Simulation summary

hybrid DFT (HSE06) predicts that the point defect Be_Co in C15 Co2Nb (1 in 16) (remark: doubtful: it includes the strain energy of another functional's geometry) has a ΔE_sub of -1.6 eV.

DFT-PBEsol gives the (100) surface of FeMnYGe2 (I-4m2, #119) (5.8 Å film) an average DOS within approximately ±0.2 eV of the Fermi level of 0.829 states/eV per atom, a spin polarisation of the electronic states near the Fermi level of -9.82 % and a maximum local spin moment of 2.836 μ_B.

hybrid DFT (HSE06) gives the (100) surface of RhSbO4 (I4_1md, #109) (9.8 Å film) an IP of 6.9 eV.

DFT (r2SCAN) gives the (010) surface of MoZrGe (Pnma, #62) (7.1 Å film) an E_surf of 2.3 J m-2.

HISS predicts that the (100) surface of Ag2S3 (Fdd2, #43) (12.0 Å film) has an IP of 6.4 eV.

DFT (LDA) predicts that a (001) film of WMoIrAg (about 10 Å thick (on the ordered crystal's own axes), with Ru for the outermost Mo) has a work function Φ of 5.2 eV.

hybrid DFT (HSE06) gives CuSr2B2O6 (P2_1/c, #14) (remark: doubtful) a calculated maximum bandgap in the neighbourhood of the Fermi energy of 3.767 eV.

hybrid DFT (HSE06) predicts that a film with its surfaces parallel to the (101) planes of Al5Cu2 (about 8 Å thick, with Co for the outermost Cu) has a magnetic moment of 0.1 μ_B/atom.

SG4 gives AuSn3Ta12 (Fm-3, #202) a V/N of 18 A^3/atom.

optB86b-vdW gives the neutral point defect v_Hg in ZnHgCd2Se4 (Amm2, #38) (32-atom cell, from the pure elements) (remark: doubtful: it includes the strain energy of another functional's geometry) a formation energy E_f of 1.8 eV.

DFT-PBEsol predicts that Ni2FeNb (I4/mmm, #139) (remark: without LO-TO splitting) has a maximum zone-center phonon frequency (no LO-TO splitting) of 253 1/cm.

DFT (r2SCAN) gives the point defect Mo_Hg in wurtzite-stannite HgCu2SiS4 (1 in 4) a calculated HOMO-LUMO energy gap ΔEHL of 0.092 eV.